Relaxed structures from a DFT study of the gas-phase protolysis Pt(CH3)2(CO)2 + HI → Pt(CH3)I(CO)2 + CH4

They can include metastable forms and fragments. Learned potentials proposed many of the starting structures.

A free molecule (3 C, 3 H, 1 I, 2 O and 1 Pt atoms, singlet), relaxed in ωB97X-D3(BJ):
10
pbc="F F F"
Pt -0.42 -0.028 0.29
C 1.541 0.308 -0.32
H 2.199 -0.3 0.318
H 1.749 0.069 -1.373
H 1.769 1.369 -0.145
C -0.744 -0.602 -1.482
O -0.905 -0.94 -2.552
C -2.231 -0.276 1.073
O -3.246 -0.402 1.552
I 0.287 0.801 2.639
